DFT results

compound & symmetry & system & method & remark & result \\
\hline
4H-SiC & - & $\mathrm{Be_{Si}}$–$\mathrm{Ti_{Si}}$ center, Si_h–Si_k site pair, M(q = -1) = 1 μ_B, M(q = -2) = 0 μ_B & r²SCAN & such values missed their lab check & reorganisation energy λ for q = -1, starting at the q = -2 equilibrium geometry 0.24 eV; Huang–Rhys factor on the q = -1 potential energy surface, starting from the q = -2 structure 3.8; accepting-mode phonon energy ħΩ for charge state -1, along the -1/-2 configuration coordinate 48 meV; reorganisation energy λ for q = -2, starting at the q = -1 equilibrium geometry 0.57 eV; Huang–Rhys factor on the q = -2 potential energy surface, starting from the q = -1 structure 7.3; accepting-mode phonon energy ħΩ for charge state -2, along the -1/-2 configuration coordinate 73 meV \\
ordered Hf$_{0.5}$Zr$_{0.5}$O$_{2}$ & Pc, monoclinic & $\mathrm{N_{i}}$ center, total spin moment of 1 μB in the +4 charge state and 0 μB in the +3 charge state, with a metastable structure in the +4 charge state & DD-r2SCAN & one charge is never the lowest (negative U); from an extrapolated curve; such values missed their lab check & reorganisation energy λ for q = +4, starting at the q = +3 equilibrium geometry 1.21 eV; Huang–Rhys factor on the q = +4 potential energy surface, starting from the q = +3 structure 39 \\
α-quartz GeO2 & P3121 & N on O's site, net spin 1 μB at charge +2 and 2 μB at charge +1, in a metastable form at charge +1 & r²SCAN & it has rearranged away from the named sites; the same atoms are lower as another defect; a lower electronic state was found; such values missed their lab check & reorganisation energy λ for q = +2, starting at the q = +1 equilibrium geometry 1.60 eV; Huang–Rhys factor on the q = +2 potential energy surface, starting from the q = +1 structure 71; accepting-mode phonon energy ħΩ for charge state +2, along the +2/+1 configuration coordinate 19 meV; reorganisation energy λ for q = +1, starting at the q = +2 equilibrium geometry 1.74 eV; Huang–Rhys factor on the q = +1 potential energy surface, starting from the q = +2 structure 96; accepting-mode phonon energy ħΩ for charge state +1, along the +2/+1 configuration coordinate 16 meV \\
diamond cubic Si & Fd-3m, cubic & $\mathrm{B_{Si}}$–$\mathrm{Cr_{i}}$ center, net magnetization 4 μB (q = +1), 5 μB (q = 0) & DD-r2SCAN & such values missed their lab check & reorganisation energy λ for q = +1, starting at the q = 0 equilibrium geometry 0.03 eV; Huang–Rhys factor on the q = +1 potential energy surface, starting from the q = 0 structure 1.2; accepting-mode phonon energy ħΩ for charge state +1, along the +1/0 configuration coordinate 24 meV; reorganisation energy λ for q = 0, starting at the q = +1 equilibrium geometry 0.03 eV; Huang–Rhys factor on the q = 0 potential energy surface, starting from the q = +1 structure 1.2; accepting-mode phonon energy ħΩ for charge state 0, along the +1/0 configuration coordinate 24 meV \\
baddeleyite (ZrO$_{2}$) & - & $\mathrm{Ti_{Zr}}$ center, net magnetization 1 μB (q = -1), 2 μB (q = -2) & DD-r2SCAN & such values missed their lab check & reorganisation energy λ for q = -1, starting at the q = -2 equilibrium geometry 0.92 eV; Huang–Rhys factor on the q = -1 potential energy surface, starting from the q = -2 structure 14; accepting-mode phonon energy ħΩ for charge state -1, along the -1/-2 configuration coordinate 57 meV; accepting-mode phonon energy ħΩ for charge state -2, along the -1/-2 configuration coordinate 52 meV \\
monoclinic HfO$_{2}$ & P2$_{1}$/c, monoclinic & $\mathrm{Ti_{Hf}}$–$\mathrm{N_{i}}$ center, net magnetization 1 μB (q = +2), 0 μB (q = +1) & HISS & a lower electronic state was found; such values missed their lab check & reorganisation energy λ for q = +2, starting at the q = +1 equilibrium geometry 2.05 eV; Huang–Rhys factor on the q = +2 potential energy surface, starting from the q = +1 structure 44; accepting-mode phonon energy ħΩ for charge state +2, along the +2/+1 configuration coordinate 44 meV; reorganisation energy λ for q = +1, starting at the q = +2 equilibrium geometry 2.42 eV; Huang–Rhys factor on the q = +1 potential energy surface, starting from the q = +2 structure 37; accepting-mode phonon energy ħΩ for charge state +1, along the +2/+1 configuration coordinate 65 meV \\
wurtzite GaN & P63mc & Mn on Ga's site next to Sn on Ga's site, net spin 4 μB at charge +1 and 5 μB at charge 0 & HISS & such values missed their lab check & reorganisation energy λ for q = +1, starting at the q = 0 equilibrium geometry 0.71 eV; Huang–Rhys factor on the q = +1 potential energy surface, starting from the q = 0 structure 12; accepting-mode phonon energy ħΩ for charge state +1, along the +1/0 configuration coordinate 54 meV; reorganisation energy λ for q = 0, starting at the q = +1 equilibrium geometry 0.82 eV; Huang–Rhys factor on the q = 0 potential energy surface, starting from the q = +1 structure 14; accepting-mode phonon energy ħΩ for charge state 0, along the +1/0 configuration coordinate 53 meV \\
α-Al$_{2}$O$_{3}$ & - & $\mathrm{C_{O}}$–$\mathrm{V_{O}}$ center, total spin moment of 1 μB in the -1 charge state and 0 μB in the -2 charge state, with a metastable structure in the -2 charge state & HSE06 & such values missed their lab check & reorganisation energy λ for q = -1, starting at the q = -2 equilibrium geometry 1.22 eV; Huang–Rhys factor on the q = -1 potential energy surface, starting from the q = -2 structure 22; accepting-mode phonon energy ħΩ for charge state -1, along the -1/-2 configuration coordinate 45 meV; reorganisation energy λ for q = -2, starting at the q = -1 equilibrium geometry 1.42 eV; Huang–Rhys factor on the q = -2 potential energy surface, starting from the q = -1 structure 26; accepting-mode phonon energy ħΩ for charge state -2, along the -1/-2 configuration coordinate 46 meV \\